First-principles data

Task: estimate the r²SCAN+D3(BJ) result for P2 S6 V1 (space group R3).
Answer: magnetization M 0.11 Bohr magnetons per atom

Task: estimate the DFT (r2SCAN) result for Cu1 Ga1 O6 Si2 (space group R3) (pressurized to 10 GPa).
Answer: electron effective mass m* 0.39 m_0